Calculated properties

Crystal; Space group; Theory; Shear modulus [GPa]; Modulus of elasticity [GPa]
Ga3O3N; R-3m; r²SCAN; 110; 281